First-principles data

[r2SCAN+rVV10] Ba2 Ge1 Se4 (Ama2): E_f = -1.57 eV/atom
[r2SCAN+U+rVV10] Ge1 Ni1 O3 (R-3): E_f = -1.67 eV/atom
[r2SCAN] Mg5 Pt10 Si16 (F-43m): E_f = -0.62 eV/atom
[r2SCAN] La1 O4 Pd3 (Pm-3n): E_f = -1.55 eV/atom
[r2SCAN] Ag1 Mg2 Sc2 (I4/mmm): E_f = -0.12 eV/atom
[r2SCAN] Nb5 S2 Se2 (C2/m): E_f = -0.92 eV/atom
[r2SCAN] keutschite (AgCu2AsS4): E_f = -0.24 eV/atom
[r2SCAN+rVV10] As2 S2 Se1 (P21/c): E_f = -0.17 eV/atom